Computed values

* reactant complex of the gas-phase ligand exchange Ti(N(CH3)2)3Cp + AlH3 → TiH(N(CH3)2)3 + AlH2Cp, singlet: ωB97X-D3(BJ) Ti-C internuclear distance for the bond broken in going from reactants to products 2.34 Å, MBO of the Ti–C bond that breaks in the reaction 2.07, Al-H internuclear distance for the bond broken in going from reactants to products 1.61 Å, MBO of the Al–H bond that breaks in the reaction 0.87, d(Ti–H) for the bond formed by the reaction 3.36 Å, MBO(Ti–H) for the bond formed during the reaction 0.10
* In-Ga-Zn oxide (amorphous, 10:1:1 metal atomic ratio), In atom (bonded to 6 O; 3.49 Å from the defect) at interstitial H (charge -1; as H on metal; nearest metals In at 1.8 Å, Zn at 2.7 Å, In at 2.9 Å, In at 3.3 Å and Ga at 3.3 Å): r2SCAN (remark: such values missed their lab check, which had only other elements; a learned potential made the glass; the structure isn't a minimum in HSE06; usually not the lowest form at this charge) C_Q (e²qQ/h) of ¹¹⁵In -395 MHz, electric field gradient asymmetry parameter 0.37
* amorphous TiSi2O6, reaction Si-O + H2O → Si-OH + H-O of one molecule with one Si-O bond, at one 1.66 Å bond picked for a low transition state, with the attacked Si bonded to 4 O, and the leaving O to 1 Si and 1 Ti at an angle of 142° to the bond: rev-vdW-DF2 on r2SCAN+rVV10 geometries (remark: not checked against measurements; a learned potential made the glass; other bonds change too; the search is unsure in glasses with a metal; counted from a lower form of the glass) pre-reactive complex energy relative to the separated reactants (free molecule and empty glass) -0.31 eV
* pristine cobalt (0001) substrate, surface Co atom (bonded to 9 Co, and to I of the adsorbate; level with the adsorbate-free surface's top heavy atom; one of 3 alike) beside reacted HI (split into I (on Co) and H (on Co)), coverage 1.19 per nm²: RPBE ΔSCF on r2SCAN+rVV10 geometries (remark: its lab check passed, but had no case like this; its calibration, in a metal, may not carry over; other products may be lower; about the mean of a spin-split line) E_B(Co 2p3/2) (E_F = 0, calibrated to one experimental line) 778.10 eV
* clean (100)-oriented TiN surface, surface N atom (bonded to 5 Ti, and to Al of the adsorbate; level with the adsorbate-free surface's top heavy atom) beside intact adsorbed AlHMe2, coverage 0.86 per nm²: r2SCAN on r2SCAN+rVV10 geometries Q_Bader of N (ground state) -2.00 e, N Bader charge (core-hole state, incl. hole charge) -1.62 e
* F_O defect in a-In-Ga-Zn-O with a cation ratio of In:Ga:Zn = 4:2:3, at an O site originally bonded to Ga at 1.89 Å, Ga at 1.92 Å, In at 2.29 Å, In at 2.30 Å: DD-PBE0 (remark: a learned potential made the glass; not checked against measurements; one site in one model) Fermi level, counted upwards from the conduction band minimum, at which the ion takes two electrons and parts into a neutral O vacancy and a distant ion (charge +1) 0.59 eV
* Pt(111): Zn(C2H5)(acac)* -> Zn(C2H5)* + acac*, acac: acetylacetonate: RPBE//rev-vdW-DF2 E_TS relative to the gas-phase reactant 0.14 eV
* α-cristobalite SiO2(101) with 4.9 single silanols per nm², band of the symmetric C-H stretch of CH3 bonded to Si (3 modes per cell) at the reacting site before the step O-SiMe3* + Sn(NMe2)4 → O-Sn(NMe2)3* + SiMe3(NMe2) (earlier: SiMe3(NMe2) binds at O-H and loses NMe2 as HNMe2), 1.6 nm² cell: rev-vdW-DF2 average bond length for the stretching mode 1.103 Å
* AlN (#186), S substituting for N at a c-type threading screw dislocation (TSD), Burgers vector [0001], line along [0001], lowest core structure found, one defect per 10.0 Å of line: dielectric-dependent r2SCAN hybrid on r2SCAN geometries (remark: the same calculation in r2SCAN missed its lab check in Si) dislocation binding energy of the defect with charge +1, positive if attractive 3.21 eV
* gallium zinc oxide (amorphous, 2 Ga per 1 Zn), O atom (neighbours Ga at 1.87 Å (which has 4 O), Ga at 1.89 Å (4 O), Zn at 1.99 Å (4 O)), defect-free, quenched sample 8, 1 eV broadening, energy scale calibrated to ZnO's measured peak: LAK with a full core hole on r2SCAN geometries (remark: such values missed their lab check; a learned potential made the glass) O K-edge onset energy (σ = 0.25 Mb) 532.57 eV, O K-edge XAS centroid (528–548 eV) 538.45 eV, photon energy of the 1st of 2 absorption maxima at the oxygen K edge 534.1 eV, hν at the 2nd of 2 O K-edge absorption maxima 541.1 eV
* c-CeO2(110) (fluorite, Fm-3m, free-standing slab, 8 cation layers), with 2 HCl taken up on each face per 42 Å² cell: PBEsol on r2SCAN+rVV10 geometries (remark: not checked against measurements) specific surface energy (mean of both faces, relative to the crystal and free HCl at 0 K) 0.0 J m⁻², film energy relative to the bulk cubic (fluorite, Fm-3m) phase and free HCl molecules at 0 K -5.0 meV per cation, ΔE_ads per HCl vs. the bare slab (exothermic if negative) -1.520 eV
* baddeleyite (ZrO2), Ga–Ga complex (Ga_Zr–Ga_Zr), charge 0, atom: Ga with 6 O at 1.88 to 2.40 Å, part of the defect: r2SCAN ΔSCF (remark: such values missed their lab check, which had only other elements) Ga 2p core-level binding energy shift relative to substitutional Ga on the Zr site in charge state -1 -0.01 eV, Ga 2p BE shift due to initial-state effects, relative to the Ga-on-Zr defect at q = -1 -0.02 eV, Ga 2p XPS shift due to final-state effects (referenced to gallium substituting for zirconium in the -1 charge state) 0.01 eV
* V_N + 2F defect close to the Al2O3/Al0.25Ga0.75N(0001) interface, 1.5 Å into the Al0.25Ga0.75N from interface 1, the Ga face, (0001), of Al0.25Ga0.75N against Al2O3: r2SCAN (remark: one site in one model; the defect moves or rebonds away from this site; not checked against measurements) binding energy (positive if bound) relative to 2 separate atoms of interstitial F 5.1 Å into the Al0.25Ga0.75N (Fermi level at the CBM of Al0.25Ga0.75N) 4.73 eV
* In-Ga-Zn oxide (amorphous, 2:3:1 metal atomic ratio), Ga atom (bonded to 4 O; 3.73 Å from the defect) at an O vacancy (charge 0; the missing O was bonded to 1 In, 1 Ga and 1 Zn; nearest metals In at 1.8 Å, Ga at 2.0 Å, Zn at 2.2 Å, In at 3.3 Å and In at 3.5 Å): HSE06 on r2SCAN geometries (remark: such values missed their lab check; a learned potential made the glass; includes a lasting rearrangement of the glass; the sign means little, as η is near 1) ⁷¹Ga C_Q 12.9 MHz
* Ru(10-10) with 1.1 F per nm² on its terrace, etch step *RuO3 + *F → RuO3F(g) (the Ru is an adatom, and takes F from the terrace), 0.92 nm² cell: rev-vdW-DF2//r2SCAN+rVV10 (remark: not checked against measurements; its electronic state is in doubt; r2SCAN+rVV10's magnetism here may be an artefact) activation barrier from the start of the path 0.29 eV, reverse barrier from the adsorbed products 0.18 eV
* sinoite (Si2N2O), P-on-Si substitution, net spin 1 μB at charge -2 and 0 μB at charge -3, in a metastable form at charge -2: HISS (remark: it has rearranged away from the named sites; one charge is never the lowest (negative U); such values missed their lab check) reorganization energy in charge state -2, from the optimized geometry of charge state -3 1.01 eV, Huang–Rhys S of the final charge state -2 after a vertical transition at the geometry of charge state -3 23, accepting-mode phonon energy ħΩ for charge state -2, along the -2/-3 configuration coordinate 37 meV, reorganization energy in charge state -3, from the optimized geometry of charge state -2 1.10 eV, Huang–Rhys S of the final charge state -3 after a vertical transition at the geometry of charge state -2 22, accepting-mode phonon energy ħΩ for charge state -3, along the -2/-3 configuration coordinate 42 meV